monoclinic hafnium(IV) oxide (P2₁/c), Ir_Hf defect; r2SCAN with HSE06 band edges; lowest stable defect charge state: -3 e
wurtzite cadmium(II) selenide, Niᵢ defect; r2SCAN+rVV10 with HSE06 band edges (remark: a lower state may be missing; a further charge may be stable); lowest stable defect charge state: 0.00 e
tetragonal GeSi₃ (P-4m2), Cd_Si defect, at the 2g position of the ordered alloy, a site surrounded by 2 Si and 2 Ge atoms at 2.38 Å on average; HSE06 (remark: a charge may not be stable; a further charge may be stable; this method missed its lab check); lowest stable defect charge state: -2 e
4H-carborundum, Au_Si defect, 2b site, CN = 4 (C), d_avg = 1.89 Å; DD-RSH-CAM; lowest stable defect charge state: -3 e
gallium monoarsenide, Ptᵢ defect; DD-RSH-CAM (remark: a lower state may be missing; a further charge may be stable; this method missed its lab check); lowest stable defect charge state: 0.00 e
tetragonal lead(II) titanate (P4mm), Fᵢ defect; DD-RSH-CAM (remark: a lower state may be missing; this method missed its lab check); lowest stable defect charge state: -1 e
orthorhombic hafnium zirconate (Cmmm), Taᵢ defect; DD-RSH-CAM (remark: a lower state may be missing; the carriers may be the host's own; a charge may not be stable; this method missed its lab check); lowest stable defect charge state: -3 e
zinc monoselenide, Siᵢ defect; DD-RSH-CAM (remark: a lower state may be missing; a charge may not be stable; this method missed its lab check); lowest stable defect charge state: -2 e